Computed values

| crystal | system | functional | remark | minimum adsorbate–substrate bond length d(F–W) [Å] | max. F-W bond length (adsorbate-substrate) [Å] | height above the topmost non-hydrogen atom of the adsorbate-free surface [Å] |
|---|---|---|---|---|---|---|
| clean W(110) | F atom (bonded to 2 W of the surface) of reacted ClF3 (split into Cl (on W) and 3 × F (on W)), coverage = 0.88/nm2 | r2SCAN+rVV10 | other products may be lower | 2.11 | 2.12 | 1.6 |